* cubic CdS (110)/InP (110) junction: r2SCAN+rVV10 with HSE06 band edges valence band offset ΔEv (positive if lower in the substrate) -0.870 eV, conduction band offset ΔEc (positive if lower in the substrate) -0.142 eV [measured: the interface of InP with CdS: valence band offset = 0.77 eV (InP's edge is the higher, (110) face, crystalline CdS on InP(110), photoemission), conduction band offset = 0.3 eV (CdS's edge is the higher, (110) face, crystalline CdS on InP(110), photoemission)]
* ZnSe (100)/BaO (100) junction: r2SCAN+rVV10 with HSE06 band edges valence band offset ΔEv (positive if lower in the substrate) 0.890 eV, conduction band offset ΔEc (positive if lower in the substrate) 0.00461 eV
* ThO₂ (110)/Si₃Ge (112) [diamond structure (110)] junction: r2SCAN+rVV10 with HSE06 band edges valence band offset ΔEv (positive if lower in the substrate) -4.33 eV, conduction band offset ΔEc (positive if lower in the substrate) 0.876 eV
* SnF₃ (100)/InP (110) junction: r2SCAN+rVV10 with HSE06 band edges valence band offset ΔEv (positive if lower in the substrate) -2.17 eV, conduction band offset ΔEc (positive if lower in the substrate) 0.418 eV
* AlF₃ (01-12)/rhombohedral InSe (0001) junction: r2SCAN+rVV10 with HSE06 band edges valence band offset ΔEv (positive if lower in the substrate) -7.84 eV, conduction band offset ΔEc (positive if lower in the substrate) 1.78 eV
* KNO₃ (11-20)/MgF₂ (110) junction: r2SCAN+rVV10 with HSE06 band edges valence band offset ΔEv (positive if lower in the substrate) 1.87 eV, conduction band offset ΔEc (positive if lower in the substrate) -2.71 eV
* tetragonal BaTiO₃ (100)/ThOSe (001) junction: r2SCAN+rVV10 with HSE06 band edges valence band offset ΔEv (positive if lower in the substrate) -0.235 eV, conduction band offset ΔEc (positive if lower in the substrate) 1.74 eV
* ThO₂ (110)/SrCN₂ (01-12) junction: r2SCAN+rVV10 with HSE06 band edges valence band offset ΔEv (positive if lower in the substrate) -1.59 eV, conduction band offset ΔEc (positive if lower in the substrate) 0.0314 eV
* Ia-3 Dy2O3(110) on Fm-3m Cs2PbCl6(110): r2SCAN+rVV10 with HSE06 band edges (remark: 4f levels left out) valence band offset ΔEv (positive if lower in the substrate) 1.43 eV, conduction band offset ΔEc (positive if lower in the substrate) 4.50 eV
* CaTiO₃ (100)/Ca₂Nb₂O₇ (110) junction: r2SCAN+rVV10 with HSE06 band edges valence band offset ΔEv (positive if lower in the substrate) -1.09 eV, conduction band offset ΔEc (positive if lower in the substrate) -0.0925 eV
* MgAl₂C₂ (10-11)/CuGaS₂ (101) junction: r2SCAN+rVV10 with HSE06 band edges valence band offset ΔEv (positive if lower in the substrate) 1.27 eV, conduction band offset ΔEc (positive if lower in the substrate) 1.62 eV
* ZnPtF₆ (01-12)/PbBr₂ (001) junction: r2SCAN+rVV10 with HSE06 band edges valence band offset ΔEv (positive if lower in the substrate) -1.98 eV, conduction band offset ΔEc (positive if lower in the substrate) -1.22 eV
* KH (110)/Sb₂AsS₂ (20-1) junction: r2SCAN+rVV10 with HSE06 band edges valence band offset ΔEv (positive if lower in the substrate) -2.06 eV, conduction band offset ΔEc (positive if lower in the substrate) 1.84 eV
* Ag₂SO₄ (011)/SrCN₂ (01-12) junction: r2SCAN+rVV10 with HSE06 band edges valence band offset ΔEv (positive if lower in the substrate) -0.587 eV, conduction band offset ΔEc (positive if lower in the substrate) -1.83 eV
* SrGeO₃ (11-1)/ZnV₂O₆ (001) junction: r2SCAN+rVV10 with HSE06 band edges valence band offset ΔEv (positive if lower in the substrate) -1.15 eV, conduction band offset ΔEc (positive if lower in the substrate) 0.536 eV
* GeSe (100)/TmN (100) junction: r2SCAN+rVV10 with HSE06 band edges (remark: 4f levels left out) valence band offset ΔEv (positive if lower in the substrate) 0.298 eV, conduction band offset ΔEc (positive if lower in the substrate) 0.695 eV